Simulation summary

At the r2SCAN level, SnSiC2 (space group P3m1) (-3% uniaxial strain along [0001], other dimensions held) shows a calculated band gap of 0.99 eV.
According to rev-vdW-DF2, tetragonal SnCdO2 (space group P4mm) (at 1 GPa) has a calculated band gap of 0.47 eV.
At the r2SCAN level, trigonal AlNbTiC (space group P-3m1) (-3% uniaxial strain along [0001]) shows a calculated band gap of 0.00 eV.
According to WC, 2H-GaCuO2 (-1.5% biaxial strain in the (0001) plane) has a calculated band gap of 0.96 eV. In the lab, unstrained GaCuO2 (phase not stated) shows an optical gap of 3.6 eV (direct absorption edge, at F and L points).
According to GW (G₀W₀@PBE), zinc-blende AlN has a calculated band gap of 4.72 eV. In experiments on AlN (F-43m), the band gap is 5.34 eV (zincblende).
At the PBEsol level, monoclinic NiPt3Ge2Si2 (space group Pm) (-3% biaxial strain in the (001) plane) shows a calculated band gap of 0.00 eV.
At the AM05 level, monoclinic Fe2GeS2Se (space group Pc) (-2.4% uniaxial strain along [001], other dimensions held) shows a calculated band gap of 0.33 eV.
At the AM05 level, trigonal Ca2BaF6 (space group P-3m1) (+1.6% biaxial strain in the (0001) plane) shows a calculated band gap of 6.79 eV.